Within RPBE on r²SCAN geometries, gallium replacing nitrogen in Nb2N (space group P-31m, No. 162) (most stable of the symmetry-inequivalent sites, chemical-potential limits from the pure elements or the onset of spontaneous vacancies, other compounds neglected) (remark: not checked against measurements) is found to have a solution energy (Nb-rich, Ga from bulk Ga) of 2.90 eV and a solution energy (N-rich, Ga from bulk Ga) of 5.34 eV.
Be on C's site in W2C (space group P-31m) (the lowest of the inequivalent sites) was studied in RPBE on r²SCAN geometries (remark: not checked against measurements), where its solution energy (against bulk Be and diamond) equals 1.57 eV.
Within PBEsol on r²SCAN geometries, cadmium replacing aluminum in AuAl2 (space group Fm-3m, No. 225) (chemical potentials bounded by the elemental phases or spontaneous vacancy formation, competing compounds not considered) (remark: not checked against measurements) is found to have a solution energy (Au-rich, Cd from bulk Cd) of 0.05 eV and a solution energy (Al-rich, Cd from bulk Cd) of 0.73 eV.
Within RPBE on rescaled r²SCAN geometries, a bromine interstitial in Ta2N (space group P-31m, No. 162) (most stable site, Br next to 6 Ta and 3 N, host Ta/N displaced off the lattice sites, Br taken from Br2 gas) (remark: not checked against measurements; the lowest interstitial has a host atom off its site, which may take a high barrier to reach; in the undisturbed crystal it would dissolve less, bind to vacancies more strongly and perhaps move faster; the small cell strains the interstitial, raising its energy) is found to have a solution energy (without zero-point energy) of 7.86 eV and a solution energy (with zero-point energy from r2SCAN) of 7.89 eV.
A chromium interstitial in NbN (space group P-6m2, No. 187) was studied in PBEsol on r²SCAN geometries (remark: not checked against measurements), where its solution energy (against bulk Cr) equals 7.59 eV.
La on Cu's site in Cu (space group Fm-3m) was studied in RPBE on r²SCAN geometries (remark: not checked against measurements), where its solution energy (against bulk La) equals 1.66 eV.
A vanadium interstitial in Mo3Si (space group Pm-3n, No. 223) was studied in optB86b-vdW on r²SCAN geometries (remark: not checked against measurements), where its solution energy (against bulk V) equals 5.93 eV.
Si on Ni's site in Ni2Al3 (space group P-3m1) was studied in RPBE on r²SCAN geometries (remark: not checked against measurements), where its solution energy (against bulk Si and bulk Ni) equals 1.69 eV.